Simulation summary

the (10-10) PtCdAl2 surface in P-3m1 (t_film = 14.2 Å) was studied in PBEsol, where its surface energy γ equals 0.98 J/m2.

Within r²SCAN, the point defect Hf(Th) in ThAu in Cmcm (on 1 of 12 sublattice sites) is found to have a DOS within ~0.4 eV of E_F of 0.930 states/eV per atom.

Within r²SCAN, a (001) film of CaAg (ca. 14 Å thick) is found to have a DOS within ~0.2 eV of E_F of 0.595 states/eV per atom.

The point defect Te(I) in Th2SbO2I in P4mm (on 1 of 4 sublattice sites) was studied in PBEsol, where its a-axis lattice constant equals 4.108 Å, its lattice parameter c equals 7.534 Å, its mean dopant–neighbour distance over the 13 closest atoms equals 3.410 Å and its relative change in volume per atom equals -0.985 %.

Within SCAN, the (110) chalcopyrite AgGaSe2 surface in I-42d (t_film = 8.4 Å) is found to have a CBM depth below vacuum of 4.15 eV.

The (010) surface of NiSb2 in Pnnm (9.6 Å film) was studied in PBE, where its DOS within ~0.2 eV of E_F equals 0.547 states/eV per atom.

Within HSE06, NaScAg2AsP in P321 (remark: doubtful: the step to a band edge, which was taken from another method's bands, may not hold here) is found to have a calculated band gap of 0.00 eV.

Within HSE06, the (11-20) rhombohedral Al4C3 surface (t_film = 6.7 Å) is found to have a calculated direct band gap of 2.511 eV.